BaCuPS4 in I-4, (1 0 0) slab, thickness t = 16.9 Å by HSE → VBM depth below vacuum 5.69 eV
Cs3CoH6 in Fm-3m, (110) surface, 6.2 Å film by r²SCAN → VBM depth below vacuum 2.02 eV
Cu2GeS2Se in Imm2, (0 1 0) slab, thickness t = 22.4 Å by r²SCAN+D3(BJ) → VBM depth below vacuum 4.69 eV
Cs2PbBr4 in C2/m, (1 0 0) slab, thickness t = 12.5 Å by LDA → VBM depth below vacuum 5.62 eV
CsTlCu2Cl4 in I222, (0 1 0) slab, thickness t = 7.9 Å by LDA → VBM depth below vacuum 5.98 eV
Sn2HgS3 in I4/mmm, (1 1 0) slab, thickness t = 11.5 Å by vdW-DF-cx → VBM depth below vacuum 4.46 eV
Bi4Sb2SeTe8, 2D form by r²SCAN+D3(BJ)-ATM → VBM depth below vacuum 5.37 eV
MgHg4STe4 in Imm2, (0 1 0) slab, thickness t = 9.1 Å by r²SCAN → VBM depth below vacuum 5.15 eV